crystal; symmetry; functional; result
trigonal Gd2NCl2; P-3m1; r2SCAN+rVV10; bulk modulus 43 GPa
tetragonal HgSnBi2; I-42d; r2SCAN+rVV10; energy of formation 0.14 eV per atom
trigonal Ba3Mg8Cd(PO4)8; P-3; r2SCAN0; energy of formation -2.91 eV per atom
trigonal SrBi2O6; P-31m; a fit to the RPA's screening (on r2SCAN's bands); inverse range of the screening 1.32 Å⁻¹